CuNiSn4 (space group P4/mmm) by DFT-HSE06 => computed band-gap energy 0.0 eV